When Cd1 Mg4 Se8 Zn3 (No. 5) (+3% uniaxial strain along [001]) is calculated with AM05, the calculated band gap is 1.85 eV.
When Mg3 S2 Se1 Te1 Zn1 (No. 25) (Pmm2 order with 29% unlike pairs) is calculated with HSE06, the length of lattice vector a is 4.134 Å, the cell length b is 4.181 Å, the lattice parameter c is 11.63 Å, the theoretical density is 3.380 g/cm3 and the ⟨d_NN⟩ is 2.500 Å.
When Mn3 O4 Sr1 (No. 123) is calculated with MACE-MPA-0 (machine-learned potential), the shear modulus (VRH average) is 36.82 GPa, the polycrystalline Young's modulus (Hill) is 94.84 GPa, the c11 is 265.5 GPa, the c12 is 59.82 GPa, the c13 is 15.18 GPa and the c33 is 81.53 GPa.
We ran HSE06 on NiGa4 (P3121) and found that its heat of formation is -0.18 eV atom⁻¹.